Computed values

## Sr<sub>2</sub>GaGeN (P2<sub>1</sub>/m, No. 11)
HSE06 + spin-orbit coupling results
relaxation-time-normalized electrical conductivity of the undoped crystal along its most conductive axis at 300 K: 0.00055 ×10¹⁸ per Ω m s
relaxation-time-normalized electrical conductivity of the undoped crystal along its most conductive axis at 600 K: 0.19 ×10¹⁸ per Ω m s
relaxation-time-normalized electrical conductivity of the undoped crystal along its most conductive axis at 900 K: 1.7 ×10¹⁸ per Ω m s
σ<sub>2</sub>/τ (undoped, 300 K): 0.00011 ×10¹⁸ per Ω m s
σ<sub>2</sub>/τ (undoped, 600 K): 0.036 ×10¹⁸ per Ω m s
σ<sub>2</sub>/τ (undoped, 900 K): 0.30 ×10¹⁸ per Ω m s

## orthorhombic Ag2HgGeO4 (Fmm2)
r2SCAN + spin-orbit coupling results
remark: The undoped crystal's own electrons and holes change the coefficient by 10 μV/K or more up to 10²¹ per cm³ at 300 K, up to 10²¹ at 600 K and up to 10²¹ at 900 K, and the second set's often at heavier doping and lower temperature too. Those values, of which some even have their sign reversed, hang on the overlap, and on giving electrons and holes the same relaxation time. r2SCAN can close a real gap. HSE06 gives these bands a gap of 0.81 eV
a-axis Seebeck coefficient α<sub>a</sub> (undoped, T = 300 K): -12 μV K⁻¹
a-axis Seebeck coefficient α<sub>a</sub> (undoped, T = 600 K): -43 μV K⁻¹
a-axis Seebeck coefficient α<sub>a</sub> (undoped, T = 900 K): -61 μV K⁻¹
intrinsic Seebeck coefficient along the b axis at 300 K: -18 μV K⁻¹
intrinsic Seebeck coefficient along the b axis at 600 K: -43 μV K⁻¹
intrinsic Seebeck coefficient along the b axis at 900 K: -58 μV K⁻¹

## costibite CoSbS (Pmn2<sub>1</sub>, No. 31), electrons
r2SCAN + spin-orbit coupling results
remark: The undoped crystal's own electrons and holes change the coefficient by 10 μV/K or more up to 10²⁰ per cm³ at 300 K, up to 10²⁰ at 600 K and up to 10²¹ at 900 K, and the second set's often at heavier doping and lower temperature too. Those values, of which some even have their sign reversed, hang on the overlap, and on giving electrons and holes the same relaxation time. r2SCAN can close a real gap. HSE06 gives these bands a gap of 0.58 eV
peak relaxation-time-normalized power factor at 300 K with S at least 100 μV K⁻¹ in absolute value: 6.5 ×10¹⁰ W/(m K² s)

## LaVO<sub>4</sub> (P2<sub>1</sub>/c, No. 14), electrons
HSE06 + spin-orbit coupling results
maximum PF/τ at 300 K: 14 ×10¹⁰ W/(m K² s)
maximum PF/τ at 600 K: 16 ×10¹⁰ W/(m K² s)
maximum PF/τ at 900 K: 15 ×10¹⁰ W/(m K² s)

## Sr<sub>2</sub>CaTe<sub>3</sub> (P-3m1, No. 164)
r2SCAN and r2SCAN+rVV10 results
static dielectric constant: 10

## Cu<sub>2</sub>GaCrO<sub>4</sub> (P-3m1, No. 164), T = 600 K
r2SCAN+U results
median heat-carrier MFP: 64 nm
median speed of heat-carrying phonons: 3.6 km s⁻¹
median phonon lifetime (heat-carrying modes): 13 ps

## SrSi<sub>6</sub>N<sub>8</sub> (Imm2, No. 44)
DFT-r2SCAN results
remark: signs depend on the cell's orientation
piezoelectric charge coefficient d15: -4.6 pC/N
piezoelectric charge coefficient d24: 3.5 pC/N
piezoelectric charge coefficient d31: -4.0 pC/N
piezoelectric charge coefficient d32: 2.3 pC/N
piezoelectric charge coefficient d33: -2.7 pC/N

## MgZn<sub>2</sub>N<sub>2</sub> (P-3m1, No. 164), T = 300 K
DFT-r2SCAN results
lattice thermal conductivity: 3.7 W/m-K
κ<sub>L</sub> (isotopically pure): 3.7 W/m-K
polycrystalline lattice thermal conductivity (100 nm grain size): 3.1 W/m-K
lattice component of thermal diffusivity: 1.2 mm²/s
volumetric heat capacity at constant volume: 3.13 MJ/(m³ K)
heat-capacity-weighted phonon–phonon linewidth in per cent of frequency: 7.8

## MgPSe<sub>2</sub>S (C2/m, No. 12), T = 600 K
r2SCAN+rVV10 results
κ<sub>ph</sub> ∥ a: 3.8 W/m-K
lattice thermal conductivity along [010]: 3.4 W/m-K
κ<sub>L</sub>,c: 0.93 W/m-K

## BaSrCr<sub>2</sub>O<sub>8</sub> (R-3, No. 148), electrons
r2SCAN + spin-orbit coupling results
remark: The electrons are so heavy that they may hop rather than move in bands, which the calculation assumes
Seebeck coefficient S at T = 300 K and doping concentration 1e+18 cm⁻³: -828 μV K⁻¹
Seebeck coefficient S at T = 300 K and doping concentration 1e+19 cm⁻³: -630 μV K⁻¹
Seebeck coefficient S at T = 300 K and doping concentration 1e+20 cm⁻³: -432 μV K⁻¹
Seebeck coefficient S at T = 300 K and doping concentration 1e+21 cm⁻³: -233 μV K⁻¹

## ZnO (R3m, No. 160), electrons
HSE06 + spin-orbit coupling results
Seebeck coefficient S at T = 300 K and doping concentration 1e+18 cm⁻³: -315 μV K⁻¹
Seebeck coefficient S at T = 300 K and doping concentration 1e+19 cm⁻³: -137 μV K⁻¹
Seebeck coefficient S at T = 300 K and doping concentration 1e+20 cm⁻³: -37 μV K⁻¹

## YAg(CO<sub>3</sub>)<sub>2</sub> (C2/c, No. 15)
DFT-r2SCAN results
one-dimensional r.m.s. amplitude of vibration of silver atoms at 298 K: 0.148 Å
one-dimensional r.m.s. amplitude of vibration of yttrium atoms at 298 K: 0.084 Å
one-dimensional r.m.s. amplitude of vibration of carbon atoms at 298 K: 0.097 Å
one-dimensional r.m.s. amplitude of vibration of oxygen atoms at 298 K: 0.125 Å